Computed values

We ran SevenNet-0 (machine-learned potential) on the (1 1 0) face of WPd8 in #139 (thickness t = 11.6 Å) and found that its surface energy is 1.25 J/m².
We ran r²SCAN on the (1 0 0) face of LaRuCoB2 in #119 (thickness t = 11.3 Å) and found that its surface energy is 2.24 J/m².
We ran GGA-PBEsol on the (11-20) face of LaTlSeTe in #160 (thickness t = 11.2 Å) and found that its surface energy is 0.57 J/m².
We ran MACE-MPA-0 (machine-learned potential) on the (11-20) face of AgAl7 in #166 (thickness t = 4.3 Å) and found that its surface energy is 0.89 J/m².
When the (0 1 0) face of Ge5S2Se2Te in #8 (thickness t = 5.9 Å) is calculated with GGA-PBEsol, the surface energy is 0.41 J/m².
We ran GGA-PBEsol on the (0 1 0) face of SrH2PbO2Br2 in #8 (thickness t = 8.1 Å) and found that its surface energy is 0.41 J/m².
When the (1 0 0) face of BaAgBiS3 in #11 (thickness t = 8.2 Å) is calculated with HSE, the surface energy is 0.42 J/m².
When the (11-20) surface of Ba2AuP in R-3m (4.6 Å film) is calculated with HSE, the surface energy is 0.46 J/m².
We ran LDA on the (1 0 0) face of Ag3Cu in #129 (thickness t = 5.7 Å) (remark: doubtful: it includes the strain energy of another functional's geometry) and found that its surface energy is 1.66 J/m².
When the (1 1 0) face of Heusler Ni2CuSb (thickness t = 4.2 Å) is calculated with GGA-PBEsol, the surface energy is 1.22 J/m².
We ran WC on the (0 0 1) face of Ba2P in #227 (thickness t = 16.4 Å) (remark: doubtful: it includes the strain energy of another functional's geometry) and found that its surface energy is 0.46 J/m².
We ran r2SCAN+SOC on the (0 1 0) face of CaPtAl in #57 (thickness t = 15.1 Å) (remark: doubtful: it includes the strain energy of another functional's geometry) and found that its surface energy is 1.41 J/m².
We ran GGA-PBEsol on the (11-20) surface of Mg3N2 in R-3c (8.1 Å film) and found that its surface energy is 1.62 J/m².
When the (0 0 1) face of Co8Ga in #139 (thickness t = 3.5 Å) is calculated with GGA-PBEsol, the surface energy is 2.66 J/m².
We ran BEEF-vdW on the (0 1 0) face of BaPd2SnSb in #11 (thickness t = 9.3 Å) (remark: doubtful: it includes the strain energy of another functional's geometry) and found that its surface energy is 0.69 J/m².
When the (10-10) face of LaPd2Ga in #166 (thickness t = 7.6 Å) is calculated with rev-vdW-DF2 (remark: doubtful: it includes the strain energy of another functional's geometry), the surface energy is 1.36 J/m².
We ran HSE on the (10-10) face of MgCdZnS3 in #186 (thickness t = 10.3 Å) and found that its surface energy is 0.73 J/m².
We ran HSE on the (0 0 1) face of Nb2Mo in #139 (thickness t = 14.6 Å) (remark: doubtful: it includes the strain energy of another functional's geometry) and found that its surface energy is 2.62 J/m².
We ran GGA-PBEsol on the (11-20) face of LaSnSbO6 in #149 (thickness t = 8.0 Å) and found that its surface energy is 1.30 J/m².
We ran GGA-PBEsol on the (1 1 0) face of FeCo4 in #87 (thickness t = 13.2 Å) and found that its surface energy is 2.93 J/m².
We ran r2SCAN+SOC on the (1 1 0) face of Ba8AuIn2 in #12 (thickness t = 11.2 Å) and found that its surface energy is 0.45 J/m².
When the (1 0 0) face of YbAg2Si2 in #139 (thickness t = 6.2 Å) is calculated with r²SCAN, the surface energy is 1.32 J/m².
When the (0 1 0) face of InGa4As4Sb in #8 (thickness t = 6.2 Å) is calculated with PET-OMat-S (machine-learned potential), the surface energy is 0.51 J/m².
When the (10-10) surface of Y3PtIn5 in P-62m (19.2 Å film) is calculated with HSEsol (remark: doubtful: it includes the strain energy of another functional's geometry), the surface energy is 1.20 J/m².